Computed values

rhombohedral Ge3Si (R-3m), +3% biaxial strain in the (0001) plane, other dimensions held / SevenNet-0 (machine-learned potential) / ΔE vs. the undeformed cell: 15.11 meV per atom / average in-plane stress (σ_xx + σ_yy)/2 (tensile > 0): 3.294 GPa